DFT results

HfPtPd2Ge2 (P2/m), +3.6% shear strain between [100] and [010]; rev-vdW-DF2; DOS near E_F (about ±0.4 eV) 0.557 states/eV per atom
W2S3Se (P3m1), on the lattice of Ge2S3Se; rSCAN; DOS near E_F (about ±0.4 eV) 0.449 states/eV per atom
Ni4Bi3Sb (P-6m2, No. 187); DFT (r2SCAN); DOS near E_F (about ±0.4 eV) 0.573 states/eV per atom
TiNbN2 (P2/m, No. 10), (001) biaxial strain, ε = +0.8%; DFT (LDA); DOS near E_F (about ±0.4 eV) 0.421 states/eV per atom; E_strained − E_unstrained 1.994 meV atom⁻¹; mean biaxial stress (tension positive) 4.150 GPa
W4Mo3N7 (P3m1, No. 156); revTPSS; DOS near E_F (about ±0.4 eV) 0.544 states/eV per atom
Ti5Ge3 (P63/mcm, No. 193), -1% uniaxial strain parallel to [1-100]; DFT (PBE); DOS near E_F (about ±0.4 eV) 0.722 states/eV per atom
HfZrNbN3 (P3m1, No. 156); DFT (r2SCAN); DOS near E_F (about ±0.4 eV) 0.371 states/eV per atom
YMn2Ge2C (P4/mmm, No. 123), NSP calculation; RPBE; DOS near E_F (about ±0.4 eV) 0.774 states/eV per atom
MoPt2Si3 (Pmc21, No. 26), under uniaxial strain of +3% in the [100] direction, other dimensions fixed; LAK; DOS near E_F (about ±0.4 eV) 0.194 states/eV per atom
TlTi5Se8 (C2/m, No. 12), under an applied pressure of 1 GPa; GFN1-xTB (tight binding) (remark: doubtful: it relaxed to a cell whose proportions differ from the given one's by over 8%); DOS near E_F (about ±0.4 eV) 1.677 states/eV per atom
Si2GeC (P1); DFT (PBE); DOS near E_F (about ±0.4 eV) 0.070 states/eV per atom
Ti3C2Ge MAX phase, under an applied pressure of 4.5 GPa; r2SCAN+D3(BJ); DOS near E_F (about ±0.4 eV) 0.292 states/eV per atom
Hf4Ti3N7 (R-3m, No. 166), +1.5% uniaxial strain parallel to [0001]; DFT (r2SCAN); DOS near E_F (about ±0.4 eV) 0.350 states/eV per atom; E_strained − E_unstrained 2.881 meV atom⁻¹; σ_uniaxial (tensile > 0) 5.588 GPa
SrInGe (Pnma, No. 62), under uniaxial strain of +3% in the [100] direction, other dimensions fixed; DFT (PBEsol); DOS near E_F (about ±0.4 eV) 0.357 states/eV per atom; E_strained − E_unstrained 5.264 meV atom⁻¹; σ_uniaxial (tensile > 0) 2.296 GPa
CrFeCuGa (P4mm, No. 99); LAK; DOS near E_F (about ±0.4 eV) 0.509 states/eV per atom; largest atomic spin magnetic moment 3.657 Bohr magnetons
Hf5NbN6 (C2/m, No. 12); LAK; DOS near E_F (about ±0.4 eV) 0.262 states/eV per atom
Hf3Ti2MoN6 (Pm, No. 6); DFT (LDA); DOS near E_F (about ±0.4 eV) 0.373 states/eV per atom
MoTiCN (Pm, No. 6), fixed CrTiCN cell; LAK; DOS near E_F (about ±0.4 eV) 0.266 states/eV per atom
Ruddlesden–Popper Sr3Ir2O7 (I4/mmm, No. 139); DFT (PBEsol); DOS near E_F (about ±0.4 eV) 0.541 states/eV per atom
HfTa3O8 (Immm, No. 71); DFT (r2SCAN); DOS near E_F (about ±0.4 eV) 0.367 states/eV per atom
SrMg4Ti (P-6m2, No. 187); DFT (PBE); DOS near E_F (about ±0.4 eV) 0.861 states/eV per atom; spin polarisation near the Fermi level -6.52 %; largest atomic spin magnetic moment 1.061 Bohr magnetons
ZrW5N6 (P-31m, No. 162), +1% uniaxial strain parallel to [1-100]; DFT (r2SCAN); DOS near E_F (about ±0.4 eV) 0.421 states/eV per atom
MgTi11Si8 (P4/m), +1.6% biaxial strain in the (001) plane, other dimensions held; DFT (PBEsol); DOS near E_F (about ±0.4 eV) 0.768 states/eV per atom
NbCo6Ge4Si2 (P-6m2, No. 187); LDA (VWN); DOS near E_F (about ±0.4 eV) 0.737 states/eV per atom